Formula, Space group, System, Functional, Remark, Result
MgZn7O8, P3m1, -, PBE, -, computed band gap 0.96 eV
SnGe9, R3m, under uniaxial strain of -2.4% in the [1-100] direction, PBE, "doubtful: the k-mesh, or the interpolation on it, may be too coarse", density of states within about 0.2 eV of the Fermi level 0.047 states/eV per atom